Simulation summary

Compound & Space group & Case & observed & Functional & Remark & Result \\
\hline
HgCdTe$_{2}$ & Pmc2$_{1}$ & +2.4% uniaxial strain parallel to [100] & - & PBEsol & - & average volume per atom 34.7 Å3/atom \\
wurtzite ZnO & P6$_{3}$mc & - & band gap 3.3 eV (298 K) & PBE & - & computed E$_{g}$^dir 0.734 eV \\
TiZrO$_{4}$ & P2$_{1}$/m & - & - & GLLB-SC & doubtful: the cell's symmetry or starting geometry may have kept it from a lower structure & directionally averaged hole effective mass (harmonic mean) 2.601 mₑ \\
B4 MgO & - & - & MgO (Fm-3m): band gap 7.7 eV (approximate) & HSE06@PBE & - & computed E$_{gap}$ 5.15 eV \\
willemite-II Si$_{3}$N$_{4}$ & - & (001) in-plane biaxial strain of +3%, no out-of-plane cell relaxation & unstrained Si3N4 (amorphous): band gap 5.0 eV (stoichiometric) & vdW-DF-C09 & - & computed E$_{gap}$ 3.63 eV \\
ZrAsBr & - & two-dimensional structure & - & PW91 & doubtful & ionization potential (IP) 5.26 eV \\
PtCo$_{3}$Si$_{4}$ & R3 & - & - & PET-OMat-S (machine-learned potential) & - & elastic stiffness c44 70.68 GPa \\
In$_{2}$PAs & P3m1 & - & - & PET-OMAD-S+D3(BJ) (machine-learned potential) & - & lowest zone-center optical phonon frequency (negative if imaginary) 43.42 cm-1 \\